Simulation summary

r²SCAN+U run on IrCrBiO₆ (#102) finished: EFG tensor eigenvalue V_zz for Ir = -22.5 ×10²¹ V/m², EFG asymmetry parameter η at the Ir site = 0.88, magnitude of the Ir quadrupole coupling constant = 444 MHz, highest-frequency Ir NQR line = 249 MHz
r²SCAN with spin–orbit coupling run on CuPtRhMn (#47) finished: m_L(Mn) with spins along the c direction = 0.030 μ_B, Mn orbital moment for magnetization along the a axis = 0.027 μ_B
r²SCAN with spin–orbit coupling run on RbEu2Br5 (I4/mcm) finished: MAE/V = 0.93 MJ/m³, MAE = 0.72 meV per magnetic atom, magnetic anisotropy field H_K = 3.6 T, magnetic hardness parameter κ = 1.65, theoretical (BH)_max = 85 kJ/m³
r²SCAN with spin–orbit coupling run on CrScC₂ (#194) finished: MAE/V = 0.080 MJ/m³, MAE = 0.021 meV per magnetic atom
r2SCAN meta-GGA run on Y2RhIr3Ga4 (P-4m2) finished: EFG tensor eigenvalue V_zz for Y = -1.28 ×10²¹ V/m²
r2SCAN meta-GGA run on YAgTe2O8 (I-4) finished: root-mean-square displacement of Ag along one axis at 0 K = 0.042 Å, root-mean-square displacement of Y along one axis at 0 K = 0.037 Å, root-mean-square displacement of Te along one axis at 0 K = 0.034 Å, root-mean-square displacement of O along one axis at 0 K = 0.061 Å
r²SCAN with spin–orbit coupling run on AgV₃ (#65) finished: MAE/V = 0.072 MJ/m³, MAE = 0.013 meV per magnetic atom
r2SCAN meta-GGA run on AuPdY₂ (#38), 197Au Mössbauer spectrum finished: Au quadrupole splitting = -2.12 mm/s, EFG tensor eigenvalue V_zz for Au = -18.9 ×10²¹ V/m², EFG asymmetry parameter η at the Au site = 0.59
HSE06 with spin–orbit coupling run on Pb₂Mg₂Ba (#129), n-type conduction finished: thermopower S with 1e+18 carriers/cm³ at 300 K = -18 uV/K, thermopower S with 1e+19 carriers/cm³ at 300 K = -18 uV/K, thermopower S with 1e+20 carriers/cm³ at 300 K = -14 uV/K, thermopower S with 1e+21 carriers/cm³ at 300 K = -5 uV/K
r2SCAN meta-GGA run on Cs2BiF6 (Fm-3m) finished: electron density-of-states effective mass = 5.0 m_e, effective conduction band density of states (300 K) = 2.8e+20 cm^-3, hole effective mass m_p* = 9.8 m_e, m_dh* = 8.4 m_e, VB effective density of states at 300 K = 6.1e+20 cm^-3
r²SCAN+rVV10 run on YMgTe2 (Amm2) finished: EFG tensor eigenvalue V_zz for Mg = -1.04 ×10²¹ V/m², EFG asymmetry parameter η at the Mg site = 0.19, magnitude of the Mg quadrupole coupling constant = 5.00 MHz, highest-frequency Mg NQR line = 1.49 MHz
r2SCAN meta-GGA run on Hf2Co3Ir (R-3m), 193Ir Mössbauer spectrum finished: Ir quadrupole splitting = -3.41 mm/s, EFG tensor eigenvalue V_zz for Ir = -22.1 ×10²¹ V/m², EFG asymmetry parameter η at the Ir site = 0.00
r2SCAN meta-GGA run on In₂CuAgS₄ (#121) finished: effective mass of the hole polaron = 0.89 m_e
r²SCAN+rVV10 shifted to the HSE06 gap run on C18H4Cl4N4S4 (P-1) finished: direct optical absorption coefficient α at λ = 589 nm = 24 per μm
r²SCAN+U run on PbNiSe₂O₆ (#36) finished: root-mean-square displacement of Pb along one axis at 298 K = 0.112 Å, root-mean-square displacement of Ni along one axis at 298 K = 0.085 Å, root-mean-square displacement of Se along one axis at 298 K = 0.087 Å, root-mean-square displacement of O along one axis at 298 K = 0.110 Å
HSE06 hybrid DFT run on Ga₂CuAsTe₂ (#119), substitutional fluorine on the tellurium site (FTe) finished: (+/−) charge transition level above the VBM = 0.60 eV, (+/−) charge transition level below the CBM = 0.34 eV
r2SCAN meta-GGA run on PbAuNd (#194), 197Au Mössbauer spectrum finished: Au quadrupole splitting = 2.13 mm/s, EFG tensor eigenvalue V_zz for Au = 20.0 ×10²¹ V/m², EFG asymmetry parameter η at the Au site = 0.00
r²SCAN+rVV10 run on CoPtTe4 (P2/m) finished: EFG tensor eigenvalue V_zz for Pt = 7.39 ×10²¹ V/m², EFG asymmetry parameter η at the Pt site = 0.50
r²SCAN+rVV10 and r²SCAN run on Ga₃AsTe₂Se (#8) finished: effective mass of the hole polaron = 0.44 m_e
r2SCAN meta-GGA run on CuK₆F₁₂ (#148) finished: magnetic moment on the copper atom = 1.22 μ_B
r2SCAN meta-GGA run on Ca2ThSi8O20 (I422), at 300 K finished: 100 × τ_4ph⁻¹/τ_total⁻¹ for heat-carrying modes = 14, 100 × κ_C/(κ_P + κ_C) = 44
r²SCAN with spin–orbit coupling run on Zr2Co3 (Cmce) finished: MAE/V = 0.070 MJ/m³, MAE = 0.011 meV per magnetic atom
r²SCAN+rVV10 with HSE06 band edges run on R3̄m Pt₂Te₃(0001)/I4̄3d bismuth orthosilicate (110) Schottky contact (remark: this method failed a lab check: a barrier's change between two metals on one substrate) finished: E_c − E_F at the interface = 1.60 eV
r2SCAN meta-GGA run on ScYSi₂O₇ (#5) finished: √⟨u_a²⟩ of Y at 298 K = 0.064 Å, Y rms displacement from equilibrium along b, ⟨u_b²⟩^(1/2), at 298 K = 0.064 Å, root mean square atomic displacement (Y, ∥ c, 298 K) = 0.083 Å, √⟨u_a²⟩ of Sc at 298 K = 0.061 Å, Sc rms displacement from equilibrium along b, ⟨u_b²⟩^(1/2), at 298 K = 0.064 Å, root mean square atomic displacement (Sc, ∥ c, 298 K) = 0.068 Å